Calculated properties

wurtzite GaN in P63mc, N on Ga's site, charge -2, spin 1, about C1 symmetry, nucleus: Ga with 4 N at 1.93 to 1.96 Å, 5.55 Å from the atom with the most spin | PBEsol on HSE06 geometries (remark: the state is in doubt; the ground state is unsure; the isotropic part lacks core polarization) | isotropic ⁶⁹Ga hyperfine coupling a: 13.5 MHz | axial ⁶⁹Ga hyperfine coupling b (A∥ = a + 2b): 0.70 MHz